When monoclinic CuHg$_{2}$AlSeS$_{3}$ in Cm is calculated with r2SCAN meta-GGA, the average electron effective mass is 0.09 m0. When triclinic Na$_{2}$InBiIBr$_{5}$ in P1 is calculated with r2SCAN meta-GGA, the average electron effective mass is 0.81 m0. When cubic Zn$_{4}$SiGeO$_{8}$ in F-43m is calculated with GGA-PBEsol, the average electron effective mass is 0.26 m0. We ran GGA-PBEsol on tetragonal Nb$_{2}$OsNiSn$_{2}$ in I-42d (remark: doubtful: the gap is so narrow that the bands may be inverted) and found that its average electron effective mass is 0.74 m0. When monoclinic BaSr$_{2}$Pb$_{3}$Se$_{6}$ in C2/m is calculated with GGA-PBEsol, the average electron effective mass is 0.21 m0. When orthorhombic BaO$_{4}$IBr in Aea2 is calculated with SOGGA, the average electron effective mass is 0.70 m0. We ran SCAN on rhombohedral CdInGaSiO$_{6}$ in R3 and found that its average electron effective mass is 0.25 m0. When trigonal GeGaSbSe in P3m1 is calculated with r2SCAN+D3(BJ), the average electron effective mass is 0.17 m0.